GaGeAsSe [P63mc]
functional: r²SCAN+rVV10
modulus of rigidity (G): 22 GPa
Young's modulus: 54 GPa

CdB$_4$N$_4$ [P-6m2, No. 187]
functional: r2SCAN
reflectivity difference ΔR between polarisations at λ = 633 nm: 45 points

K$_2$Pd$_2$Ge [Immm, No. 71]
functional: r2SCAN
atomic volume: 25.0 Å3/atom

Sr$_3$LaO$_4$ [I4/mmm, No. 139]
functional: r2SCAN
calculated E$_{gap}$: 0.00 eV